Calculated properties

K2OsCOBr5 (Pnma) | r2SCAN+rVV10 | elastic tensor component C<sub>44</sub> 7.0 GPa | elastic tensor component C<sub>55</sub> 5.2 GPa | elastic tensor component C<sub>66</sub> 4.8 GPa
ordered BaTe<sub>0.2</sub>Se<sub>0.8</sub> (Immm, No. 71) | r2SCAN+rVV10 | elastic tensor component C<sub>44</sub> 14.8 GPa | elastic tensor component C<sub>55</sub> 39.3 GPa | elastic tensor component C<sub>66</sub> 15.0 GPa